Calculated properties

GLLB-SC run on Hf2TiSiO8 in Cmm2, no. 35, -3% equibiaxial strain in (001) (remark: doubtful) finished: CBM effective mass = 2.60 m_0
DFT-LDA run on Sc2TaC2 in C2/c, no. 15 finished: N(E) within ~0.2 eV of E_F = 0.447 states/eV per atom
r²SCAN run on ScCoC2 in Amm2, no. 38 finished: incompressibility = 193 GPa
r2SCAN+D3(BJ) run on TiSnTaS6 in R3, no. 146 finished: N(E) within ~0.2 eV of E_F = 0.199 states/eV per atom